Simulation summary

According to phonons alone in r2SCAN, at 300 K, magnesium palladium selenide (MgPd5Se) (P4/mmm, no. 123) has an electron λ_mfp (300 K, r2SCAN) of 10.4 nm.
According to phonons alone in r2SCAN, at 300 K, LaTiSn3 intermetallic (P63/mmc, no. 194) has an electron λ_mfp (300 K, r2SCAN) of 12.2 nm.